Crystal & Symmetry & System & Functional & Remark & Result \\
\hline
LaPd2Al2 & P4/nmm & r2SCAN structure & r2SCAN + Boltzmann transport with a constant mean free path & this method missed its lab check; the mean Hall coefficient's sign depends on the scattering that is assumed; the bands' parts of the mean Hall coefficient nearly cancel, so unequal scattering could change even its sign; so anisotropic that a polycrystal's value can lie far from the mean & ordinary weak-field Hall coefficient at 295 K (negative if electron-like) (field along a) -1.06 ×10⁻¹⁰ m³/C; ordinary weak-field Hall coefficient at 295 K (negative if electron-like) (field along c) 0.749 ×10⁻¹⁰ m³/C; ordinary weak-field Hall coefficient at 295 K (negative if electron-like) (averaged over directions) -0.455 ×10⁻¹⁰ m³/C \\
tetragonal In2Au4K & No. 140 & relaxed using the r2SCAN functional & r2SCAN with spin–orbit coupling + Boltzmann transport with a constant relaxation time & the same calculation in r2SCAN missed its lab check on Hall coefficients for a constant mean free path; so anisotropic that a polycrystal's value can lie far from the mean & ordinary weak-field Hall coefficient at 295 K (negative if electron-like) (field along a) -0.871 ×10⁻¹⁰ m³/C; ordinary weak-field Hall coefficient at 295 K (negative if electron-like) (field along c) 10.3 ×10⁻¹⁰ m³/C; ordinary weak-field Hall coefficient at 295 K (negative if electron-like) (averaged over directions) 2.85 ×10⁻¹⁰ m³/C \\
hexagonal TaPbSe2 & No. 187 & relaxed using the r2SCAN functional & LAK + Boltzmann transport with a constant mean free path & the same calculation in r2SCAN missed its lab check; the lattice has imaginary phonons at 295 K in one or more functionals; a component's sign depends on the scattering that is assumed; so anisotropic that a polycrystal's value can lie far from the mean & ordinary weak-field Hall coefficient at 295 K (negative if electron-like) (field along a) 5.04 ×10⁻¹⁰ m³/C; ordinary weak-field Hall coefficient at 295 K (negative if electron-like) (field along c) 3.15 ×10⁻¹⁰ m³/C; ordinary weak-field Hall coefficient at 295 K (negative if electron-like) (averaged over directions) 4.42 ×10⁻¹⁰ m³/C \\
hexagonal PbZnBa & No. 194 & relaxed using the r2SCAN functional & PBEsol + Boltzmann transport with a constant mean free path & the same calculation in r2SCAN missed its lab check; a component's sign depends on the scattering that is assumed; so anisotropic that a polycrystal's value can lie far from the mean & ordinary weak-field Hall coefficient at 295 K (negative if electron-like) (field along a) -44.6 ×10⁻¹⁰ m³/C; ordinary weak-field Hall coefficient at 295 K (negative if electron-like) (field along c) -47.8 ×10⁻¹⁰ m³/C; ordinary weak-field Hall coefficient at 295 K (negative if electron-like) (averaged over directions) -45.6 ×10⁻¹⁰ m³/C \\
tetragonal PdSrGe3 & No. 107 & relaxed using the r2SCAN functional & LAK + Boltzmann transport with a constant mean free path & the same calculation in r2SCAN missed its lab check; a component's sign depends on the scattering that is assumed & ordinary weak-field Hall coefficient at 295 K (negative if electron-like) (field along a) -0.850 ×10⁻¹⁰ m³/C; ordinary weak-field Hall coefficient at 295 K (negative if electron-like) (field along c) 2.69 ×10⁻¹⁰ m³/C; ordinary weak-field Hall coefficient at 295 K (negative if electron-like) (averaged over directions) 0.331 ×10⁻¹⁰ m³/C \\
orthorhombic Cd3Y & No. 63 & crystal structure from r2SCAN, cell edges c, a, b in order of increasing length & HSE06 + Boltzmann transport with a constant mean free path & the same calculation in r2SCAN missed its lab check; the mean Hall coefficient's sign depends on the scattering that is assumed & ordinary weak-field Hall coefficient at 295 K (negative if electron-like) (field along a) -0.930 ×10⁻¹⁰ m³/C; ordinary weak-field Hall coefficient at 295 K (negative if electron-like) (field along b) -0.141 ×10⁻¹⁰ m³/C; ordinary weak-field Hall coefficient at 295 K (negative if electron-like) (field along c) 4.13 ×10⁻¹⁰ m³/C; ordinary weak-field Hall coefficient at 295 K (negative if electron-like) (averaged over directions) 1.02 ×10⁻¹⁰ m³/C \\
orthorhombic RuTiGe & No. 46 & crystal structure from r2SCAN, cell edges c, a, b in order of increasing length & HSE06 + Boltzmann transport with a constant mean free path & the same calculation in r2SCAN missed its lab check; so anisotropic that a polycrystal's value can lie far from the mean & ordinary weak-field Hall coefficient at 295 K (negative if electron-like) (field along a) 0.697 ×10⁻¹⁰ m³/C; ordinary weak-field Hall coefficient at 295 K (negative if electron-like) (field along b) 16.2 ×10⁻¹⁰ m³/C; ordinary weak-field Hall coefficient at 295 K (negative if electron-like) (field along c) -10.7 ×10⁻¹⁰ m³/C; ordinary weak-field Hall coefficient at 295 K (negative if electron-like) (averaged over directions) 2.06 ×10⁻¹⁰ m³/C \\
cubic ZnCu2Zr & No. 225 & relaxed using the r2SCAN functional & HSE06 + Boltzmann transport with a constant relaxation time & the same calculation in r2SCAN missed its lab check on Hall coefficients for a constant mean free path & ordinary weak-field Hall coefficient at 295 K (negative if electron-like) 1.36 ×10⁻¹⁰ m³/C \\
La2Pd2In & P4/mbm & r2SCAN structure & PBEsol + Boltzmann transport with a constant relaxation time & the same calculation in r2SCAN missed its lab check on Hall coefficients for a constant mean free path; the mean Hall coefficient's sign depends on the scattering that is assumed & ordinary weak-field Hall coefficient at 295 K (negative if electron-like) (field along a) -1.65 ×10⁻¹⁰ m³/C; ordinary weak-field Hall coefficient at 295 K (negative if electron-like) (field along c) -0.279 ×10⁻¹⁰ m³/C; ordinary weak-field Hall coefficient at 295 K (negative if electron-like) (averaged over directions) -1.19 ×10⁻¹⁰ m³/C \\
hexagonal Al5Mo & No. 182 & relaxed using the r2SCAN functional & LAK + Boltzmann transport with a constant mean free path & the same calculation in r2SCAN missed its lab check; a component's sign depends on the scattering that is assumed & ordinary weak-field Hall coefficient at 295 K (negative if electron-like) (field along a) -5.07 ×10⁻¹⁰ m³/C; ordinary weak-field Hall coefficient at 295 K (negative if electron-like) (field along c) 0.287 ×10⁻¹⁰ m³/C; ordinary weak-field Hall coefficient at 295 K (negative if electron-like) (averaged over directions) -3.28 ×10⁻¹⁰ m³/C \\
Nb4B3C2 & Cmcm & r2SCAN structure, axes c < a < b & r2SCAN with spin–orbit coupling + Boltzmann transport with a constant mean free path & the same calculation in r2SCAN missed its lab check; so anisotropic that a polycrystal's value can lie far from the mean & ordinary weak-field Hall coefficient at 295 K (negative if electron-like) (field along a) -4.70 ×10⁻¹⁰ m³/C; ordinary weak-field Hall coefficient at 295 K (negative if electron-like) (field along b) -5.62 ×10⁻¹⁰ m³/C; ordinary weak-field Hall coefficient at 295 K (negative if electron-like) (field along c) -5.02 ×10⁻¹⁰ m³/C; ordinary weak-field Hall coefficient at 295 K (negative if electron-like) (averaged over directions) -5.11 ×10⁻¹⁰ m³/C \\
ε-NiIn & P6/mmm & r2SCAN structure & r2SCAN + Boltzmann transport with a constant mean free path & this method missed its lab check; so anisotropic that a polycrystal's value can lie far from the mean & ordinary weak-field Hall coefficient at 295 K (negative if electron-like) (field along a) 1.28 ×10⁻¹⁰ m³/C; ordinary weak-field Hall coefficient at 295 K (negative if electron-like) (field along c) -15.0 ×10⁻¹⁰ m³/C; ordinary weak-field Hall coefficient at 295 K (negative if electron-like) (averaged over directions) -4.17 ×10⁻¹⁰ m³/C \\